Computed values

Q: What does PET-MAD-S 1.6+D3(BJ) (machine-learned potential) give for trigonal Ca2MgF6 (P-31m)?
A: The formation energy is -4.02 eV per atom.

Task: estimate the OFR2 result for MgYPtGe2 (I-4m2).
Answer: density of states within about 0.2 eV of the Fermi level 0.205 states/eV per atom

Q: What does r2SCAN+rVV10 give for Mg2LaYNi4Ga4 (C2/m)?
A: The density of states within about 0.4 eV of the Fermi level is 0.557 states/eV per atom and the energy of mixing from MgLaNi2Ga2 and MgYNi2Ga2 in the P-3m1 structure is 5.701 meV/atom.

Task: estimate the r2SCAN meta-GGA result for tetragonal Sn2C3 (I-4m2).
Answer: density 6.511 g/cm³, mean distance to the nearest neighbour 2.066 Å, lattice constant a 3.376 Å, lattice constant c 24.48 Å and mean distance from the Sn site to its 4 nearest neighbours 2.141 Å

When ZnS (zincblende, F-43m) is measured, the band gap is 3.68 eV (300 K).
Task: estimate the optB86b-vdW result for ZnS (P6222).
Answer: computed smallest direct gap 1.641 eV

Q: What does LAK give for rhombohedral Al3CuNbTi (R3m)?
A: The density of states within about 0.2 eV of the Fermi level is 0.512 states/eV per atom.

Task: estimate the r2SCAN meta-GGA result for tetragonal Pd2Ta3 (I4/mmm).
Answer: density of states within about 0.2 eV of the Fermi level 0.655 states/eV per atom

Task: estimate the r2SCAN meta-GGA result for Nb4AsP3 (C2).
Answer: shortest distance from P to its first shell of neighbours 2.533 Å and longest distance from P to its first shell of neighbours 2.574 Å

Q: What does DFT (PBEsol) give for Sr3Ti2ZrO9 (P-3m1) (+2.4% biaxial strain in the (0001) plane)?
A: The volume is 12.9 Å³ per atom.

Task: estimate the HSE06 hybrid DFT result for hcp Ru (P63/mmc).
Answer: density of states within about 0.2 eV of the Fermi level 0.577 states/eV per atom and mean Fermi velocity 9.345 10⁵ m/s

Q: What does HSE06 hybrid DFT give for Al4AsSb3 (I-42m)?
A: The computed band gap is 1.68 eV.

Q: What does PET-OMat-S+D3(BJ) (machine-learned potential) give for rhombohedral Zn2Cd2S3Se (R3m)?
A: The shear modulus (Hill average) is 21.58 GPa, the Young's modulus (Hill average) is 58.04 GPa, the elastic constant C11 is 95.13 GPa, the elastic constant C12 is 45.24 GPa, the elastic constant C13 is 42.23 GPa and the elastic constant C33 is 112.4 GPa.

Q: What does PET-OMat-S (machine-learned potential) give for trigonal HgMgSeTe (P3m1) (remark: without LO-TO splitting)?
A: The highest zone-center phonon is 275 cm⁻¹.

Q: What does LAK give for hexagonal PtTiSi (P63mc)?
A: The volume is 15.6 Å³ per atom.

Q: What does HISS give for MgGaAlSeSTe2 (P1) (+1% biaxial strain in the (010) plane)?
A: The computed band gap is 2.98 eV.

Task: estimate the DFT (PBEsol) result for tetragonal Al2Ga3P5 (I-4m2) (remark: without LO-TO splitting).
Answer: highest zone-center phonon 467 cm⁻¹

Task: estimate the r2SCAN meta-GGA result for orthorhombic NbY3O7 (Cmcm) (remark: doubtful).
Answer: electron effective mass 1.91 electron masses

Task: estimate the r2SCAN meta-GGA result for trigonal CdYCsCl6 (P312).
Answer: volume 35.5 Å³ per atom

Task: estimate the PET-MAD-S 1.6 (machine-learned potential) result for InPt2Te3 (P-3m1).
Answer: lowest optical phonon at the zone centre (negative if imaginary) 41.07 cm⁻¹

Task: estimate the HSE06 hybrid DFT result for ZnAl4P4S (R3m) (on the lattice of ZnGa4P4S) (remark: without LO-TO splitting).
Answer: highest zone-center phonon 488 cm⁻¹

Q: What does r2SCAN meta-GGA give for hexagonal SrLiP (P63/mmc) (same cell size and shape as LiSrAs)?
A: The onset of strong absorption (10 per μm) is 2.606 eV, the reflectance at 589 nm is 28.17 %, the refractive index at 589 nm is 3.249, the extinction coefficient at 589 nm is 0.199, the refractive index at 193 nm is 1.505 and the extinction coefficient at 193 nm is 1.969.

Q: What does MACE-MPA-0 (machine-learned potential) give for rhombohedral CdPb4S3Se2 (R3m)?
A: The shear modulus (Hill average) is 17.99 GPa, the Young's modulus (Hill average) is 48.02 GPa, the elastic constant C11 is 68.21 GPa, the elastic constant C12 is 39.95 GPa, the elastic constant C13 is 37.83 GPa and the elastic constant C33 is 68.22 GPa.

Task: estimate the DFT (PBEsol) result for trigonal Sn3Mg3S4Se2 (P3m1).
Answer: formation energy -0.89 eV per atom

Task: estimate the OFR2 result for orthorhombic ZnMg3S2Te2 (Pmm2).
Answer: formation energy -1.04 eV per atom

Q: What does DFT-LDA give for orthorhombic SnGa2CuSr (Imm2)?
A: The density of states within about 0.2 eV of the Fermi level is 0.357 states/eV per atom.

Q: What does DFT-LDA give for PdPbF6 (R-3)?
A: The volume is 14.2 Å³ per atom.

Task: estimate the DFT (PBEsol) result for rhombohedral ZnCN2 (R-3m) ((11-20) plane strained biaxially by -2.4%, remaining dimensions unchanged).
Answer: mean distance to the nearest neighbour 1.444 Å, shortest distance from C to its first shell of neighbours 1.226 Å and longest distance from C to its first shell of neighbours 1.226 Å

Task: estimate the MACE-MPA-0+D3(BJ) (machine-learned potential) result for triclinic CdZn3Ca2Se4Te2 (P1).
Answer: lowest optical phonon at the zone centre (negative if imaginary) 45.00 cm⁻¹

Task: estimate the DFT (PBEsol) result for rhombohedral HgMgS2 (R3m).
Answer: elastic constant C13 40.96 GPa, elastic constant C33 87.12 GPa, elastic constant C44 14.24 GPa, Poisson's ratio (Hill average) 0.371, longitudinal speed of sound in a polycrystal 4.012 km/s and transverse speed of sound in a polycrystal 1.815 km/s

Task: estimate the HSE06 hybrid DFT result for trigonal Sn3Mg3S2Se4 (P-3m1).
Answer: density of states within about 0.4 eV of the Fermi level 0.077 states/eV per atom

In the lab, unstrained SiC (2H, P63mc) shows a band gap of 3.2 eV.
Q: What does HSE06 hybrid DFT give for 2H-SiC (P63mc) (shear strain of +1.5% between the [1-100] and [11-20] directions)?
A: The computed band gap is 3.23 eV.

Q: What does r2SCAN meta-GGA give for rhombohedral Ge2O3 (R-3)?
A: The hole mass (harmonic mean over directions) is 0.681 m_e.